Computed values

CsLi2I3 (P-4m2) by r²SCAN -> formation energy from the elements -1.64 eV atom⁻¹
BaMn2NP (Cmcm) by PBEsol+DMFT (remark: not the ground state) -> largest lasting magnetic moment of any d shell in the paramagnetic regime 2.326 μB, maximum equal-time d-shell moment 2.907 μB
Pb2ZrTiO6 (PZT 50/50) (P4/mmm) by rSCAN -> formation energy from the elements -2.64 eV atom⁻¹
TaVSi6C8 (Pm) by optB88-vdW -> mean density of states in a window of roughly ±0.4 eV centred on E_F 0.240 states/eV per atom, electron spin polarization in an energy window around E_F 2.45 %, largest local spin magnetic moment μ_spin 0.548 μB
ordered Sr0.5Ba0.5O2 (C2/m) by RS-DDH -> calculated E_g 5.18 eV
Ni8AuCuSn2 (P3m1) by WC -> calculated E_g 0.00 eV
Li2GeCl4 (I4/mmm) by r2SCAN+rVV10 -> volume 24.6 Å³ per atom
TlSbF8 (Amm2) by r²SCAN -> formation energy from the elements -2.24 eV atom⁻¹
CoSb3Se3S5 (Cm) by HSE06 -> calculated E_g 0.00 eV
BaSbS2F (P2_1/c) by rVV10 -> volume 25.8 Å³ per atom
ScBiGa2O6 (P-3) by GGA-PBEsol -> volume 12.0 Å³ per atom
Au2Pb3 (P63/mmc), +1% biaxial strain in the (0001) plane by HSE06 -> mean density of states in a window of roughly ±0.2 eV centred on E_F 0.455 states/eV per atom, elastic strain energy 0.701 meV/atom, mean in-plane stress σ_∥ (positive = tensile) 0.307 GPa
InTe2 (P-3m1), ε_biax = -1% in the (10-10) plane by r²SCAN -> lattice parameter c 5.567 Å, density 6.752 g/cm^3, mean nearest-neighbour (NN) spacing 2.987 Å, shortest Te–X distance (X in the first shell) 2.987 Å, first-shell Te bond distance (max.) 3.419 Å, ε_zz (z normal to the (10-10) plane) 0.949 %
Co3Sn2Sb (P4/mmm) by rSCAN -> net spin moment 0.57 μ_B/atom
Ga7AlAs2Sb6 (Pm) by LDA -> volume 26.4 Å³ per atom
Ni3FePt4 (P4/mmm) by r²SCAN -> formation energy from the elements -0.18 eV atom⁻¹
alpha-oxygen (O), relaxed from C2/m by HSE06+D3(BJ) -> calculated E_g 4.66 eV
CrMoAs2 (Pmc21), at 12 GPa by HSE06 -> calculated E_g 0.00 eV
BiSbSe2Te (P3m1) by LDA -> volume 28.6 Å³ per atom
ScSiSe3 (R-3) by GLLB-SC -> calculated E_g 2.47 eV
In2Ga4Te3S3 (Cm) by N12 (remark: doubtful) -> hole eff. mass (directional harmonic avg.) 0.502 m_0
VFeAs2 (Pmc2_1), up-down-up-down spin configuration by HSE06 -> calculated E_g 0.00 eV
ZnPd2In (Fm-3m) by PET-OMat-S (machine-learned potential) -> C11 121.2 GPa, C12 124.4 GPa, C44 44.19 GPa
MnFe5Al6 (P4/mmm), +3.38% shear, axes [110] and [001] by GGA-PBEsol -> mean density of states in a window of roughly ±0.4 eV centred on E_F 1.081 states/eV per atom, electron spin polarization in an energy window around E_F -58.40 %, largest local spin magnetic moment μ_spin 2.084 μB, elastic strain energy 6.271 meV/atom, shear stress 5.022 GPa